{"formula": "Pb2RuTaO6", "sg": "P4/mmm", "case": "+2% biaxial strain in the (110) plane", "xc": "r2SCAN", "out-of-plane strain ε_⊥ for the (110) orientation [%]": -1.853}
{"formula": "Sc5In4Ge", "sg": "P4/mmm", "case": "+3% biaxial strain in the (110) plane", "xc": "r2SCAN", "out-of-plane strain ε_⊥ for the (110) orientation [%]": -2.540}
{"formula": "tetragonal W₅Si₃", "case": "+1.6% biaxial strain in the (110) plane", "xc": "r2SCAN", "out-of-plane strain ε_⊥ for the (110) orientation [%]": -1.117}
{"formula": "tetragonal In₃NiMn₂", "sg": "P4/mmm", "case": "+2% biaxial strain in the (110) plane", "xc": "PBEsol", "out-of-plane strain ε_⊥ for the (110) orientation [%]": -1.612}
{"formula": "tetragonal ordered Sr₀.₅Ca₀.₅Ni₄Sn₂", "sg": "I422", "case": "+0.8% biaxial strain in the (110) plane", "xc": "r2SCAN", "out-of-plane strain ε_⊥ for the (110) orientation [%]": -1.060}
{"formula": "tetragonal Cr₃C₂", "sg": "P4/mbm", "case": "+1% biaxial strain in the (110) plane", "xc": "r2SCAN", "out-of-plane strain ε_⊥ for the (110) orientation [%]": -0.856}
{"formula": "tetragonal ordered Hf₀.₅Zr₀.₅ZnGa₂", "sg": "I4/mmm", "case": "+0.5% biaxial strain in the (110) plane", "xc": "r2SCAN", "out-of-plane strain ε_⊥ for the (110) orientation [%]": -0.292}
{"formula": "tetragonal Pt₆MnCr", "sg": "P4/mmm", "case": "-1% biaxial strain in the (110) plane", "xc": "r2SCAN", "out-of-plane strain ε_⊥ for the (110) orientation [%]": 1.048}